At the r2SCAN+rVV10 level, polar orthorhombic (Pca21) HfO2 with Sr on 3.12% of the cation sites and compensating vacancies on 1.56% of the O sites (epitaxially strained to the (111) plane of the polar phase at 0% biaxial strain, in its own lowest-energy orientation, single Hf31SrO63 SQS) shows a unit-cell volume per cation site of 33.36 Å³ and an average biaxial film stress σf (compressive negative) of 0.0 GPa.

According to r2SCAN+rVV10, GaN (wurtzite), Y content 33.3% of cation sites ((0001) film, in-plane biaxial strain +1%, a single quasi-random Ga32Y16N48 configuration) has a unit-cell volume per cation site of 26.72 Å³, a c/a of 1.527, an average internal cell parameter u, in units of c of 0.3951 and an average biaxial film stress σf (compressive negative) of 2.3 GPa.

At the r2SCAN+rVV10 level, polar orthorhombic (Pca21) Hf0.5Zr0.5O2 with La on 6.25% of the cation sites and Ta on 6.25% of the cation sites (stress-free, one quasi-random Hf14Zr14La2Ta2O64 cell, uniform polarization reversal with the polar and spacer layers swapping roles) (remark: another path to the same state is lower) shows a volume per cation at the transition state of 36.10 Å³ and a calculated Eg (at the transition state) of 4.56 eV.

According to r2SCAN+rVV10, Sc-alloyed layered hexagonal GaN (buckling fixed at zero) with an overall Sc cation fraction of 33.3% and doped and undoped layers alternating along the c axis (relaxed lattice, Ga32Sc16N48 simulation cell) has a unit-cell volume per cation site of 23.42 Å³ and a c/a of 1.301.

At the r2SCAN+rVV10 level, Si-doped polar orthorhombic (Pca2_1) HfO2 with Si on 3.12% of the cation sites and uncompensated vacancies on 1.56% of the O sites (σ = 0, Hf31SiO63 SQS (one configuration), homogeneous P reversal through Pbcm, O anions traversing the metal planes) shows a volume per cation at the transition state of 32.01 Å³ and a calculated Eg (at the transition state) of 1.74 eV.

According to r2SCAN+rVV10, ZnO in the wurtzite structure (biaxially strained (+2%) (0001) film, coherent polarization reversal through the layered hexagonal phase) has a volume per cation at the transition state of 21.93 Å³, a lattice parameter ratio c/a of the transition-state structure of 1.422 and a calculated Eg (at the transition state) of 1.46 eV.

At the r2SCAN+rVV10 level, wurtzite Al0.75Sc0.25N with 2.08% Zn and 2.08% Si on the cation sublattice (no applied stress, one SQS realization with cell contents Al34Sc12SiZnN48) shows a unit-cell volume per cation site of 22.45 Å³, a c/a of 1.559 and an average internal cell parameter u, in units of c of 0.3897.

According to r2SCAN+rVV10, rs-AlN with 25 cation% Zn and 12.5 cation% Ta (no applied stress, one SQS realization with cell contents Al30Zn12Ta6N48) has a unit-cell volume per cation site of 18.21 Å³.

At the r2SCAN+rVV10 level, the antipolar Pbca phase of ZrO2 with Y and Ta substituted on 6.25% and 6.25% of the cation sites, respectively (epitaxially strained to the (001) plane of the polar phase at 0% biaxial strain, in its own lowest-energy orientation, single Zr28Y2Ta2O64 SQS) shows a unit-cell volume per cation site of 33.70 Å³ and an average biaxial film stress σf (compressive negative) of -0.4 GPa.

According to r2SCAN+rVV10, polar orthorhombic (Pca21) ZrO2 with La on 12.5% of the cation sites and compensating vacancies on 3.12% of the O sites ((001) film at +2% biaxial strain, one quasi-random Zr28La4O62 cell) (remark: the polar phase is strongly distorted) has a unit-cell volume per cation site of 36.20 Å³, an average anion off-centring along the polar direction, relative to the fluorite sites of 0.164 Å and an average biaxial film stress σf (compressive negative) of 6.7 GPa.

At the r2SCAN+rVV10 level, polar orthorhombic (Pca21) HfO2 with Al on 6.25% of the cation sites and compensating vacancies on 1.56% of the O sites (-2% biaxially strained (001) film, disorder represented by a single Hf30Al2O63 SQS, concerted polarization flip via Pbcm as the oxygens pass between cations from one side of their plane to the other) shows a volume per cation at the transition state of 31.65 Å³ and a calculated Eg (at the transition state) of 3.96 eV.

According to r2SCAN+rVV10, rock salt Al0.67Sc0.33N with Ti on 18.8% of the cation sites and compensating vacancies on 6.25% of the cation sites (stress-free, one quasi-random Al20Sc16Ti9N48 cell) has a unit-cell volume per cation site of 19.27 Å³.

At the r2SCAN+rVV10 level, AlN (wurtzite), In content 16.7% of all cation sites, adjacent basal planes filled in turn by In (Al40In8N48 cell at zero stress, most favorable ferroelectric switching path found without constraints in 48 formula units) shows a volume per cation at the transition state of 22.76 Å³, a lattice parameter ratio c/a of the transition-state structure of 1.634 and a calculated Eg (at the transition state) of 2.56 eV.

At the r2SCAN+rVV10 level, Sc-doped antipolar orthorhombic Pbca ZrO2 with 6.25% Sc on the cation sites and 1.56% charge-compensating O vacancies on the O sites (epitaxially strained to the (111) plane of the polar phase at -1% biaxial strain, in its own lowest-energy orientation, single Zr30Sc2O63 SQS) shows a unit-cell volume per cation site of 33.36 Å³ and an average biaxial film stress σf (compressive negative) of -3.2 GPa.

According to r2SCAN+rVV10, scandium and niobium co-doped tetragonal-phase Hf0.5Zr0.5O2 (P42/nmc), at 12.5% and 12.5% of cation sites, respectively (no applied stress, one SQS realization with cell contents Hf12Zr12Sc4Nb4O64) has a unit-cell volume per cation site of 33.07 Å³.

According to r2SCAN+rVV10, cubic rocksalt (B1) AlN doped with germanium on 12.5% of the cation sites, charge-balanced by vacancies on 4.17% of the cation sites (no applied stress, one SQS realization with cell contents Al40Ge6N48) has a unit-cell volume per cation site of 16.61 Å³.

According to r2SCAN+rVV10, polar orthorhombic (Pca21) ZrO2 with Mg on 3.12% of the cation sites and compensating vacancies on 1.56% of the O sites ((001) film, in-plane biaxial strain -2%, a single quasi-random Zr31MgO63 configuration, best (lowest) unconstrained path found for reversing P in 32 f.u.) has a volume per cation at the transition state of 33.01 Å³ and a calculated Eg (at the transition state) of 4.03 eV.

According to r2SCAN+rVV10, zincblende Al0.75Sc0.25N doped with O on 12.5% of anion sites and compensated by vacancies on 4.17% of cation sites (no applied stress, one SQS realization with cell contents Al34Sc12N42O6) has a unit-cell volume per cation site of 22.57 Å³.

At the r2SCAN+rVV10 level, cubic rocksalt (B1) ZnO doped with indium on 4.17% of the cation sites, charge-balanced by vacancies on 2.08% of the cation sites (no applied stress, one SQS realization with cell contents Zn45In2O48) shows a unit-cell volume per cation site of 19.44 Å³.

According to r2SCAN+rVV10, polar orthorhombic (Pca21) HfO2 with Pb on 3.12% of the cation sites and compensating vacancies on 1.56% of the O sites (no applied stress, one SQS realization with cell contents Hf31PbO63) has a unit-cell volume per cation site of 33.28 Å³ and an average anion off-centring along the polar direction, relative to the fluorite sites of 0.284 Å.

At the r2SCAN+rVV10 level, wurtzite GaN with Y on 16.7% of the cation sites ((0001) film at +1% biaxial strain, one quasi-random Ga40Y8N48 cell, uniform polarization reversal through the layered hexagonal structure) shows a volume per cation at the transition state of 23.87 Å³, a lattice parameter ratio c/a of the transition-state structure of 1.510 and a calculated Eg (at the transition state) of 1.93 eV.

At the r2SCAN+rVV10 level, tetragonal (P42/nmc) HfO2 with In on 6.25% of the cation sites and compensating vacancies on 1.56% of the O sites (clamped to the polar phase's (111) plane at +2% biaxial strain, in its own lowest orientation, one quasi-random Hf30In2O63 cell) (remark: the tetragonal cell is distorted, and is tetragonal only on average) shows a unit-cell volume per cation site of 33.75 Å³ and an average biaxial film stress σf (compressive negative) of 2.7 GPa.

According to r2SCAN+rVV10, Al0.67Sc0.33N:Ca,O (layered hexagonal, planarity enforced, Ca = 2.08% of cations, O = 2.08% of anions) (no applied stress, one SQS realization with cell contents Al31Sc16CaN47O) has a unit-cell volume per cation site of 22.03 Å³ and a c/a of 1.249.

At the r2SCAN+rVV10 level, wurtzite AlN with 33.3% Sc on the cation sublattice, the Sc atoms occupying only every other basal plane (homogeneous ferroelectric switching via the layered hexagonal (h-BN-like) state, Al32Sc16N48 supercell, zero external stress) shows a volume per cation at the transition state of 22.09 Å³, a lattice parameter ratio c/a of the transition-state structure of 1.282 and a calculated Eg (at the transition state) of 2.70 eV.

At the r2SCAN+rVV10 level, Ga0.75Sc0.25N (wurtzite), Lu content 4.17% of cation sites (no applied stress, one SQS realization with cell contents Ga34Sc12Lu2N48) shows a unit-cell volume per cation site of 24.38 Å³, a c/a of 1.580 and an average internal cell parameter u, in units of c of 0.3852.

At the r2SCAN+rVV10 level, wurtzite AlN with Ca on 16.7% of the cation sites and Ti on 16.7% of the cation sites ((0001) film at -1% biaxial strain, one quasi-random Al32Ca8Ti8N48 cell) shows a unit-cell volume per cation site of 23.06 Å³, a c/a of 1.599, an average internal cell parameter u, in units of c of 0.3838 and an average biaxial film stress σf (compressive negative) of -3.2 GPa.

According to r2SCAN+rVV10, Si:Hf0.5Zr0.5O2 in the antipolar Pbca phase, 6.25 cation% Si (epitaxially strained to the (001) plane of the polar phase at +2% biaxial strain, in its own lowest-energy orientation, single Hf15Zr15Si2O64 SQS) has a unit-cell volume per cation site of 34.00 Å³ and an average biaxial film stress σf (compressive negative) of 7.7 GPa.

At the r2SCAN+rVV10 level, non-polar orthorhombic (Pbcn) HfO2 with Y on 6.25% of the cation sites, Ti on 3.12% of the cation sites and compensating vacancies on 1.56% of the O sites (stress-free, one quasi-random Hf29Y2TiO63 cell) shows a unit-cell volume per cation site of 36.57 Å³.

At the r2SCAN+rVV10 level, monoclinic P21/c ZrO2 with 6.25% cation-site La doping and 1.56% of O sites vacant for charge compensation (epitaxially strained to the (111) plane of the polar phase at 0% biaxial strain, in its own lowest-energy orientation, single Zr30La2O63 SQS) (remark: the monoclinic phase is strongly distorted) shows a unit-cell volume per cation site of 33.71 Å³ and an average biaxial film stress σf (compressive negative) of -7.0 GPa.

According to r2SCAN+rVV10, GaN (wurtzite), La content 16.7% of cation sites ((0001) film, -1% biaxial strain, Ga40La8N48 SQS cell, homogeneous polarization switching via the h-BN-like structure) has a volume per cation at the transition state of 26.52 Å³, a lattice parameter ratio c/a of the transition-state structure of 1.736 and a calculated Eg (at the transition state) of 1.34 eV.

According to r2SCAN+rVV10, polar orthorhombic (Pca21) ZrO2 with Lu on 6.25% of the cation sites and compensating vacancies on 1.56% of the O sites ((111) film, in-plane biaxial strain +2%, a single quasi-random Zr30Lu2O63 configuration) has a unit-cell volume per cation site of 34.87 Å³, an average anion off-centring along the polar direction, relative to the fluorite sites of 0.241 Å and an average biaxial film stress σf (compressive negative) of 5.9 GPa.

At the r2SCAN+rVV10 level, polar orthorhombic (Pca21) ZrO2 with Ge on 6.25% of the cation sites ((111) film at +1% biaxial strain, one quasi-random Zr30Ge2O64 cell, lowest unconstrained path found for polarization reversal in 32 formula units) shows a volume per cation at the transition state of 34.09 Å³ and a calculated Eg (at the transition state) of 4.54 eV.